{"compound": "Mg1 O3 Si1", "space_group": "C2/m", "system": "+2.25% uniaxial strain along [010]", "method": "GGA-PBEsol", "electron effective mass [electron masses]": 0.42}
{"compound": "O4 Ti1 W1", "space_group": "C2/m", "system": "-1.5% biaxial strain in the (001) plane, other dimensions held", "method": "GGA-PBE", "energy relative to the unstrained cell [meV/atom]": 8.003, "mean in-plane stress, positive in tension [GPa]": -7.013}
{"compound": "ZrCrMnOs", "space_group": "I-4m2", "method": "r2SCAN meta-GGA", "remark": "doubtful: it includes the strain energy of another functional's geometry", "formation energy [eV per atom]": 0.10}
{"compound": "C2 Hf1 Si1", "space_group": "P3m1", "system": "-1.5% biaxial strain in the (11-20) plane", "method": "GW (G0W0 from PBE)", "calculated band gap [eV]": 1.24}